Calculated properties

ZnMgC in P$\bar{4}$3m by LDA -> directionally averaged hole effective mass (harmonic mean) 0.506 mₑ, median optical transition energy 4.288 eV
Pd$_6$In$_2$B in Fm$\bar{3}$m by GGA-PBEsol (remark: without LO-TO splitting) -> highest optical phonon frequency at Γ 586 1/cm
silicon tetrahydride (SiH$_4$) in C2/c, at a pressure of 6 GPa by r2SCAN+D3(BJ) -> median optical transition energy 8.671 eV
PuRuB4 in Cmmm, +1% uniaxial strain along [010] by HSE (remark: not the ground state) -> magnetic moment per atom 0.84 μ_B/atom
Pb$_3$Ca$_2$O$_8$ in C2/m by GGA-PBEsol -> atomic volume 15.2 A^3/atom
PdCaSi$_3$ in Cmmm, in the unit cell of CaNiSi$_3$ by optB86b-vdW -> theoretical band gap E$_g$ 0.00 eV
GaAl$_5$Zr$_{12}$N$_6$ in P$\bar{6}$2m by GGA-PBEsol -> density of states N(E) averaged over approximately E$_F$ ± 0.4 eV 0.374 states/eV per atom
InAuNi$_2$ in P4/mmm by LAK -> density of states N(E) averaged over approximately E$_F$ ± 0.2 eV 0.298 states/eV per atom, mean carrier speed at the Fermi energy 4.130 10⁵ m/s
HgNaSe in C2/m by GGA-PBEsol (remark: doubtful) -> electron effective mass 0.21 mₑ
GaCoSm in P4/nmm by PET-OMat-S (machine-learned potential) -> stiffness matrix element C44 14.65 GPa, Poisson's ratio from the Hill-averaged bulk and shear moduli 0.304, longitudinal acoustic velocity (polycrystalline average) 3.374 km s⁻¹, v$_t$ (polycrystal) 1.790 km s⁻¹, θ$_D$ from elastic constants 220.1 K
Li2LaRh in Cmcm by GGA-PBEsol -> atomic volume 20.6 A^3/atom
Pd$_2$PtFeMn$_2$ in P4mm by MS-PBEl (remark: not the ground state) -> reflectance R at λ = 589 nm 55.30 %, refractive index at a wavelength of 589 nm 2.422, optical extinction coefficient at a wavelength of 589 nm 3.157, refractive index at a wavelength of 193 nm 1.084, optical extinction coefficient at a wavelength of 193 nm 1.769
Zn$_3$Hg$_3$CdTe$_7$ in R3m, -2.4% equibiaxial strain in (0001) by GGA-PBEsol -> energy relative to the unstrained structure 9.632 meV atom⁻¹, direction-averaged in-plane stress σ$_{ip}$ (positive for tension) -2.011 GPa
Cu$_3$Co in Pm$\bar{3}$m, tetrahedral spin order by GGA-PBEsol -> highest spin moment of any atom 1.307 μ_B, total energy relative to the calculation initialised with parallel magnetic moments 38.95 meV per Co atom, density of states N(E) averaged over approximately E$_F$ ± 0.4 eV 1.235 states/eV per atom
HfTe in P6$_3$/mmc by HSE (remark: doubtful) -> mean carrier speed at the Fermi energy 5.456 10⁵ m/s
ZrSn$_2$S$_4$Te$_2$ in P$\bar{3}$m1, at a pressure of 6 GPa by r2SCAN+rVV10 -> volume change -12.34 %
GaBiCl$_6$ in R$\bar{3}$ by DD-r2SCANH -> theoretical lowest direct bandgap 4.499 eV
Pb2MgSbBi in Cmc21 by GGA-PBEsol -> lowest zone-center optical phonon frequency (negative if imaginary) 22.39 1/cm
Al$_2$NiFe$_4$ in R$\bar{3}$m, at a pressure of 2 GPa by r²SCAN -> magnetic moment per atom 1.29 μ_B/atom
B4BiAsSb2 in Amm2, +1.6% biaxial strain in the (001) plane, other dimensions held by LDA -> threshold energy for strong absorption (10 per micrometer) 2.368 eV, reflectance R at λ = 589 nm 38.71 %, refractive index at a wavelength of 589 nm 4.289, optical extinction coefficient at a wavelength of 589 nm 0.136, refractive index at a wavelength of 193 nm 1.307, optical extinction coefficient at a wavelength of 193 nm 3.108
RuZrSi$_4$C$_6$ in Pmm2 by MACE-MPA-0 (machine-learned potential) -> atomic volume 11.5 A^3/atom
AgCuZn4 in C2/m, -1.5% biaxial strain in the (100) plane by GGA-PBEsol -> theoretical band gap E$_g$ 0.00 eV
InBN$_2$ in R3m by GGA-PBEsol (remark: without LO-TO splitting) -> highest optical phonon frequency at Γ 1152 1/cm
AlGaCo$_2$Mn$_2$Ti$_2$ in P$\bar{4}$m2 by PET-OMat-S (machine-learned potential) -> G$_{Hill}$ 82.97 GPa, Hill-averaged Young's modulus 214.0 GPa, stiffness matrix element C11 286.8 GPa, stiffness matrix element C12 96.63 GPa, stiffness matrix element C13 125.1 GPa, stiffness matrix element C33 260.9 GPa
MgZn3Po4 in P-43m by LAK -> directionally averaged hole effective mass (harmonic mean) 0.063 mₑ
AlMoVGe$_3$ in Cm by GGA-PBEsol -> atomic volume 14.6 A^3/atom
Bi$_2$Te$_2$ICl in P3m1 by HSE06+D3 -> theoretical lowest direct bandgap 1.512 eV
cubic CaVO3 in Pm-3m by HSE -> density of states N(E) averaged over approximately E$_F$ ± 0.2 eV 0.193 states/eV per atom, spin polarization near the Fermi level 100 %, highest spin moment of any atom 0.885 μ_B
Ga$_3$PdNi$_2$Mg$_3$ in P$\bar{6}$, -1% strain applied along the [11$\bar{2}$0] axis by GGA-PBEsol -> density of states N(E) averaged over approximately E$_F$ ± 0.2 eV 0.438 states/eV per atom, σ (uniaxial, tension positive) -0.940 GPa
CuPt-ordered Ga2PAs in R3m, at 1 GPa by GGA-PBEsol -> electron effective mass 0.10 mₑ
NiPd$_2$PtGe$_4$ in Pm, +1.5% strain applied along the [001] axis by HSE -> theoretical band gap E$_g$ 0.00 eV
C$_2$N$_2$O$_6$S$_2$ in C2/c by r2SCAN+D3(BJ) (remark: without LO-TO splitting) -> highest optical phonon frequency at Γ 1717 1/cm